Crystal  Symmetry  System  Method  Remark  Ionization energy [eV]  expt.
GaN  -  (001) film, about 8 Å thick  HSE06@PBE  -  5.36  -
Ge5SiC2  P3m1  (11-20) surface, 9.0 Å film  GGA-PBEsol  -  4.61  -
rhombohedral Cu3InO2  R-3m  (0001) surface, 13.0 Å film  LDA  -  4.66  -
6H-ZnS  P63mc  (10-10) surface, 7.5 Å film  HSE06@PBE  -  5.80  ZnS (phase not stated): ionisation energy = 7.5 eV (photothreshold)
rhombohedral Zn2SSe  R3m  (11-20) surface, 5.9 Å film  HSE06@PBE  -  6.60  -
orthorhombic PbBr2  Cmce  isolated sheet, 1 layer  rev-vdW-DF2  -  7.20  -
rhombohedral CsICl2  R-3m  (11-20) surface, 9.0 Å film  LDA  -  5.81  -
berndtite (SnS2)  P-3m1  isolated sheet, 4 layers  PBE+D3(BJ)  -  6.62  SnS2 (P-3m1): ionisation energy = 6.44 eV (single crystal, 300 K, slight surface contamination, possible band bending, XPS)
BiAsSeTe2  R3m  sheet, 2 layers  HSE06@PBE  doubtful  4.91  -
cubic Li3Sb  -  (110) surface, 4.6 Å film  GGA-PBEsol  -  3.47  Li3Sb (α, Na3As type, P63/mmc): ionisation energy = 3.9 eV (photoemissive threshold)
hexagonal Al2CO  P-6m2  (11-20) surface, 5.2 Å film  GGA-PBEsol  -  4.90  -
β-Si3N4  P63/m  (0001) surface, 5.9 Å film  PBE0@PBE  -  7.43  -